With DFT (LDA), we obtain for polar orthorhombic (Pca21) Hf0.5Zr0.5O2 with Sr on 6.25% of the cation sites and compensating vacancies on 3.12% of the O sites (stress-free, one quasi-random Hf15Zr15Sr2O62 cell) (remark: not checked against measurements) a lattice constant a of 5.219 Å, a cell length b of 5.002 Å and a c-axis lattice parameter of 5.063 Å.